Calculated properties

Within r²SCAN+U, CuO2Sm (R-3m) (temperature: 300) is found to have a phonon thermal conductivity κph in the direction where it is highest, from the Boltzmann equation with r2SCAN+U at 300 K of 14.42 W m-1 K-1, an average κL at 300 K without isotope scattering (r2SCAN+U, phonon BTE) of 14.42 W m-1 K-1, a four-phonon contribution to the total scattering rate of heat-carrying phonons at 300 K (BTE, r2SCAN+U) of 20.6 %, a thermal-conductivity-weighted median phonon mean free path Λ50 at 300 K (Boltzmann transport, r2SCAN with Hubbard U) of 135.8 nm, a κL along a at 300 K (BTE, r2SCAN+U) of 13.53 W m-1 K-1 and a κ_lat,b (300 K, BTE, r²SCAN+U) of 13.53 W m-1 K-1. Within r²SCAN+U, NiAlBO4 (Pnma) (temperature: 300) (remark: without scattering by spins) is found to have a phonon thermal conductivity κph in the direction where it is highest, from the Boltzmann equation with r2SCAN+U at 300 K of 20.36 W m-1 K-1, an average κL at 300 K without isotope scattering (r2SCAN+U, phonon BTE) of 17.64 W m-1 K-1, a κL along a at 300 K (BTE, r2SCAN+U) of 20.36 W m-1 K-1, a κ_lat,b (300 K, BTE, r²SCAN+U) of 11.39 W m-1 K-1 and a κph ∥ c (300 K, BTE, r2SCAN with Hubbard U) of 19.93 W m-1 K-1. Within r²SCAN+U, BO3W (R-3c) (temperature: 300, grain: 20) (remark: without scattering by spins) is found to have a phonon thermal conductivity κph in the direction where it is highest, from the Boltzmann equation with r2SCAN+U at 300 K of 36.09 W m-1 K-1, an average κL at 300 K without isotope scattering (r2SCAN+U, phonon BTE) of 36.05 W m-1 K-1, a κL along a at 300 K (BTE, r2SCAN+U) of 36.09 W m-1 K-1, a κ_lat,b (300 K, BTE, r²SCAN+U) of 36.09 W m-1 K-1 and a κph ∥ c (300 K, BTE, r2SCAN with Hubbard U) of 33.54 W m-1 K-1. tungstic oxide (P6) (temperature: 300) was studied in r²SCAN+U, where its phonon thermal conductivity κph in the direction where it is highest, from the Boltzmann equation with r2SCAN+U at 300 K equals 9.41 W m-1 K-1, its average κL at 300 K without isotope scattering (r2SCAN+U, phonon BTE) equals 5.09 W m-1 K-1, its four-phonon contribution to the total scattering rate of heat-carrying phonons at 300 K (BTE, r2SCAN+U) equals 6.6 %, its thermal-conductivity-weighted median phonon mean free path Λ50 at 300 K (Boltzmann transport, r2SCAN with Hubbard U) equals 21.7 nm, its κL along a at 300 K (BTE, r2SCAN+U) equals 2.79 W m-1 K-1 and its κ_lat,b (300 K, BTE, r²SCAN+U) equals 2.79 W m-1 K-1.